{"formula": "Ti₂MoC₂Si", "sg": "P-6m2, #187", "xc": "DFT (PBEsol)", "energy of formation [eV per atom]": -0.7}